Simulation summary

[r²SCAN+rVV10] a-SiO₂ with 4.1 OH/nm², reaction O-H* + (O)2Zr(C5H5)(NMe2)* → (O)3Zr(C5H5)* + HNMe2 (later ligand exchange; following O-H* + ZrCp(NMe2)3 → O-Zr(C5H5)(NMe2)2* + HNMe2 and then O-H* + O-Zr(C5H5)(NMe2)2* → (O)2Zr(C5H5)(NMe2)* + HNMe2; the grafted Zr is bonded to two O of the surface), 1.45 nm² supercell (remark: may be largely strain; one patch of a glass that a learned potential made): length of the new Zr-O bond in the product = 2.01 Å
[r²SCAN+rVV10] hydroxylated monoclinic ZrO2(-111), with 4.5 bridging OH per nm², reaction O-Zr(NEtMe)3* + H2O → O-Zr(NEtMe)2(OH)* + HNEtMe (co-reactant's ligand exchange; following O-H* + Zr(NEtMe)4 → O-Zr(NEtMe)3* + HNEtMe; the grafted Zr is bonded to two O of the surface), 1.33 nm² cell: length of the new Zr-O bond in the product = 1.96 Å